Computed values

- HgSO4 (No. 31), conduction electrons: r2SCAN+SOC thermoelectric power (TEP) at 600 K with doping of 1e+18 per cubic centimetre -462 uV/K, thermoelectric power (TEP) at 600 K with doping of 1e+19 per cubic centimetre -268 uV/K, thermoelectric power (TEP) at 600 K with doping of 1e+20 per cubic centimetre -103 uV/K
- Ca2Nb2O7 (No. 12), conduction electrons: HSE06+SOC thermoelectric power (TEP) at 600 K with doping of 1e+18 per cubic centimetre -781 uV/K, thermoelectric power (TEP) at 600 K with doping of 1e+19 per cubic centimetre -583 uV/K, thermoelectric power (TEP) at 600 K with doping of 1e+20 per cubic centimetre -384 uV/K, thermoelectric power (TEP) at 600 K with doping of 1e+21 per cubic centimetre -183 uV/K
- Ca3SiO (Pm-3m), electrons: HSE06+SOC thermoelectric power (TEP) at 600 K with doping of 1e+18 per cubic centimetre -395 uV/K, thermoelectric power (TEP) at 600 K with doping of 1e+19 per cubic centimetre -250 uV/K, thermoelectric power (TEP) at 600 K with doping of 1e+20 per cubic centimetre -102 uV/K
- Ag2SiF6 (No. 12), conduction electrons: r2SCAN+SOC thermoelectric power (TEP) at 600 K with doping of 1e+18 per cubic centimetre -509 uV/K, thermoelectric power (TEP) at 600 K with doping of 1e+19 per cubic centimetre -313 uV/K, thermoelectric power (TEP) at 600 K with doping of 1e+20 per cubic centimetre -135 uV/K
- ScB3O6 (No. 5), conduction electrons: r2SCAN+SOC thermoelectric power (TEP) at 600 K with doping of 1e+18 per cubic centimetre -722 uV/K, thermoelectric power (TEP) at 600 K with doping of 1e+19 per cubic centimetre -523 uV/K, thermoelectric power (TEP) at 600 K with doping of 1e+20 per cubic centimetre -325 uV/K, thermoelectric power (TEP) at 600 K with doping of 1e+21 per cubic centimetre -133 uV/K
- CaSnV2O8 (No. 12), mobile holes (h⁺): r2SCAN+SOC thermoelectric power (TEP) at 600 K with doping of 1e+18 per cubic centimetre 719 uV/K, thermoelectric power (TEP) at 600 K with doping of 1e+19 per cubic centimetre 521 uV/K, thermoelectric power (TEP) at 600 K with doping of 1e+20 per cubic centimetre 326 uV/K, thermoelectric power (TEP) at 600 K with doping of 1e+21 per cubic centimetre 151 uV/K
- SrB2C2 (No. 140), conduction electrons: HSE06+SOC thermoelectric power (TEP) at 600 K with doping of 1e+18 per cubic centimetre -590 uV/K, thermoelectric power (TEP) at 600 K with doping of 1e+19 per cubic centimetre -394 uV/K, thermoelectric power (TEP) at 600 K with doping of 1e+20 per cubic centimetre -203 uV/K, thermoelectric power (TEP) at 600 K with doping of 1e+21 per cubic centimetre -69 uV/K
- CuIn3P2Te2 (No. 115), conduction electrons: r2SCAN+SOC (remark: The undoped crystal's own electrons and holes change the coefficient by 10 μV/K or more up to 10¹⁸ per cm³ at 600 K and up to 10¹⁹ at 900 K, and the second set's often at heavier doping and lower temperature too. Those values hang on the gap, and on giving electrons and holes the same relaxation time. r2SCAN usually makes a gap too narrow. HSE06 gives these bands a gap of 0.66 eV) thermoelectric power (TEP) at 600 K with doping of 1e+18 per cubic centimetre -187 uV/K, thermoelectric power (TEP) at 600 K with doping of 1e+19 per cubic centimetre -106 uV/K, thermoelectric power (TEP) at 600 K with doping of 1e+20 per cubic centimetre -92 uV/K
- MgSnF4 (No. 2), conduction electrons: r2SCAN+SOC thermoelectric power (TEP) at 600 K with doping of 1e+18 per cubic centimetre -751 uV/K, thermoelectric power (TEP) at 600 K with doping of 1e+19 per cubic centimetre -552 uV/K, thermoelectric power (TEP) at 600 K with doping of 1e+20 per cubic centimetre -355 uV/K, thermoelectric power (TEP) at 600 K with doping of 1e+21 per cubic centimetre -165 uV/K
- Li2IrIn (No. 216), conduction electrons: r2SCAN+SOC (remark: The undoped crystal's own electrons and holes change the coefficient by 10 μV/K or more up to 10²¹ per cm³ at 300 K, up to 10²¹ at 600 K and up to 10²¹ at 900 K, and the second set's often at heavier doping and lower temperature too. Those values hang on the overlap, and on giving electrons and holes the same relaxation time. HSE06 gives these bands no gap) thermoelectric power (TEP) at 600 K with doping of 1e+18 per cubic centimetre -10 uV/K, thermoelectric power (TEP) at 600 K with doping of 1e+19 per cubic centimetre -10 uV/K, thermoelectric power (TEP) at 600 K with doping of 1e+20 per cubic centimetre -10 uV/K, thermoelectric power (TEP) at 600 K with doping of 1e+21 per cubic centimetre -9 uV/K
- BaGe2F6 (No. 15), conduction electrons: HSE06+SOC thermoelectric power (TEP) at 600 K with doping of 1e+18 per cubic centimetre -760 uV/K, thermoelectric power (TEP) at 600 K with doping of 1e+19 per cubic centimetre -562 uV/K, thermoelectric power (TEP) at 600 K with doping of 1e+20 per cubic centimetre -364 uV/K, thermoelectric power (TEP) at 600 K with doping of 1e+21 per cubic centimetre -166 uV/K
- half-Heusler FeZrTe, conduction electrons: r2SCAN+SOC (remark: The undoped crystal's own electrons and holes change the coefficient by 10 μV/K or more up to 10¹⁸ per cm³ at 900 K, and the second set's often at heavier doping and lower temperature too. Those values hang on the gap, and on giving electrons and holes the same relaxation time. r2SCAN usually makes a gap too narrow. HSE06 gives these bands a gap of 1.77 eV) thermoelectric power (TEP) at 600 K with doping of 1e+18 per cubic centimetre -833 uV/K, thermoelectric power (TEP) at 600 K with doping of 1e+19 per cubic centimetre -635 uV/K, thermoelectric power (TEP) at 600 K with doping of 1e+20 per cubic centimetre -437 uV/K, thermoelectric power (TEP) at 600 K with doping of 1e+21 per cubic centimetre -245 uV/K
- L12 TiPt3 (Pm-3m), holes: r2SCAN+SOC (remark: The undoped crystal's own electrons and holes change the coefficient by 10 μV/K or more up to 10²¹ per cm³ at 300 K, up to 10²¹ at 600 K and up to 10²¹ at 900 K, and the second set's often at heavier doping and lower temperature too. Those values, of which some even have their sign reversed, hang on the overlap, and on giving electrons and holes the same relaxation time. HSE06 gives these bands no gap) thermoelectric power (TEP) at 600 K with doping of 1e+18 per cubic centimetre -22 uV/K, thermoelectric power (TEP) at 600 K with doping of 1e+19 per cubic centimetre -22 uV/K, thermoelectric power (TEP) at 600 K with doping of 1e+20 per cubic centimetre -20 uV/K, thermoelectric power (TEP) at 600 K with doping of 1e+21 per cubic centimetre -5 uV/K
- Ba2SrSc2O6 (I4/mmm), electrons: r2SCAN+SOC thermoelectric power (TEP) at 600 K with doping of 1e+18 per cubic centimetre -625 uV/K, thermoelectric power (TEP) at 600 K with doping of 1e+19 per cubic centimetre -427 uV/K, thermoelectric power (TEP) at 600 K with doping of 1e+20 per cubic centimetre -229 uV/K, thermoelectric power (TEP) at 600 K with doping of 1e+21 per cubic centimetre -54 uV/K
- α-Si3N4 (No. 159), conduction electrons: HSE06+SOC thermoelectric power (TEP) at 600 K with doping of 1e+18 per cubic centimetre -619 uV/K, thermoelectric power (TEP) at 600 K with doping of 1e+19 per cubic centimetre -422 uV/K, thermoelectric power (TEP) at 600 K with doping of 1e+20 per cubic centimetre -232 uV/K, thermoelectric power (TEP) at 600 K with doping of 1e+21 per cubic centimetre -93 uV/K
- rock-salt TbAs, conduction electrons: HSE thermoelectric power (TEP) at 600 K with doping of 1e+18 per cubic centimetre -10 uV/K, thermoelectric power (TEP) at 600 K with doping of 1e+19 per cubic centimetre -10 uV/K, thermoelectric power (TEP) at 600 K with doping of 1e+20 per cubic centimetre -12 uV/K, thermoelectric power (TEP) at 600 K with doping of 1e+21 per cubic centimetre -25 uV/K
- K3LiP2O7 (No. 20), conduction electrons: HSE06+SOC thermoelectric power (TEP) at 600 K with doping of 1e+18 per cubic centimetre -498 uV/K, thermoelectric power (TEP) at 600 K with doping of 1e+19 per cubic centimetre -302 uV/K, thermoelectric power (TEP) at 600 K with doping of 1e+20 per cubic centimetre -128 uV/K
- CsClO4 (Pnma), holes: HSE06+SOC (remark: The holes are so heavy that they may hop rather than move in bands, which the calculation assumes) thermoelectric power (TEP) at 600 K with doping of 1e+18 per cubic centimetre 911 uV/K, thermoelectric power (TEP) at 600 K with doping of 1e+19 per cubic centimetre 712 uV/K, thermoelectric power (TEP) at 600 K with doping of 1e+20 per cubic centimetre 514 uV/K, thermoelectric power (TEP) at 600 K with doping of 1e+21 per cubic centimetre 315 uV/K
- MgIn2Te2Se2 (No. 5), mobile holes (h⁺): r2SCAN+SOC thermoelectric power (TEP) at 600 K with doping of 1e+18 per cubic centimetre 591 uV/K, thermoelectric power (TEP) at 600 K with doping of 1e+19 per cubic centimetre 396 uV/K, thermoelectric power (TEP) at 600 K with doping of 1e+20 per cubic centimetre 222 uV/K, thermoelectric power (TEP) at 600 K with doping of 1e+21 per cubic centimetre 101 uV/K
- BaAl(BO3)F2 (No. 176), conduction electrons: r2SCAN+SOC thermoelectric power (TEP) at 600 K with doping of 1e+18 per cubic centimetre -486 uV/K, thermoelectric power (TEP) at 600 K with doping of 1e+19 per cubic centimetre -291 uV/K, thermoelectric power (TEP) at 600 K with doping of 1e+20 per cubic centimetre -128 uV/K, thermoelectric power (TEP) at 600 K with doping of 1e+21 per cubic centimetre -87 uV/K
- K2Ag4S3 (No. 12), mobile holes (h⁺): r2SCAN+SOC (remark: The undoped crystal's own electrons and holes change the coefficient by 10 μV/K or more up to 10¹⁹ per cm³ at 600 K and up to 10¹⁹ at 900 K, and the second set's often at heavier doping and lower temperature too. Those values hang on the gap, and on giving electrons and holes the same relaxation time. r2SCAN usually makes a gap too narrow. HSE06 gives these bands a gap of 0.88 eV) thermoelectric power (TEP) at 600 K with doping of 1e+18 per cubic centimetre 200 uV/K, thermoelectric power (TEP) at 600 K with doping of 1e+19 per cubic centimetre 361 uV/K, thermoelectric power (TEP) at 600 K with doping of 1e+20 per cubic centimetre 184 uV/K, thermoelectric power (TEP) at 600 K with doping of 1e+21 per cubic centimetre 52 uV/K
- Ca3MoO6 (No. 12), conduction electrons: HSE06+SOC thermoelectric power (TEP) at 600 K with doping of 1e+18 per cubic centimetre -709 uV/K, thermoelectric power (TEP) at 600 K with doping of 1e+19 per cubic centimetre -511 uV/K, thermoelectric power (TEP) at 600 K with doping of 1e+20 per cubic centimetre -318 uV/K, thermoelectric power (TEP) at 600 K with doping of 1e+21 per cubic centimetre -152 uV/K
- wurtzite InSb, mobile holes (h⁺): r2SCAN+SOC (remark: The undoped crystal's own electrons and holes change the coefficient by 10 μV/K or more up to 10¹⁹ per cm³ at 300 K, up to 10¹⁹ at 600 K and up to 10¹⁹ at 900 K, and the second set's often at heavier doping and lower temperature too. Those values, of which some even have their sign reversed, hang on the gap, and on giving electrons and holes the same relaxation time. r2SCAN can close a real gap. HSE06 gives these bands a gap of 0.12 eV) thermoelectric power (TEP) at 600 K with doping of 1e+18 per cubic centimetre -58 uV/K, thermoelectric power (TEP) at 600 K with doping of 1e+19 per cubic centimetre 150 uV/K, thermoelectric power (TEP) at 600 K with doping of 1e+20 per cubic centimetre 132 uV/K
- MgAl2SiN4 (No. 121), conduction electrons: r2SCAN+SOC thermoelectric power (TEP) at 600 K with doping of 1e+18 per cubic centimetre -465 uV/K, thermoelectric power (TEP) at 600 K with doping of 1e+19 per cubic centimetre -271 uV/K, thermoelectric power (TEP) at 600 K with doping of 1e+20 per cubic centimetre -104 uV/K